Calculations on N substituting for O in Hf3O in P6322 (1 in 6) with SG4 yield a D(E) averaged from about 0.4 eV below to about 0.4 eV above E$_F$ of 0.573 states/eV per atom.